The (100) facet of In₅P₃Sb₂ (C2) (19.4 Å thick) was studied in r2SCAN, where its valence band maximum below the vacuum level equals 4.51 eV.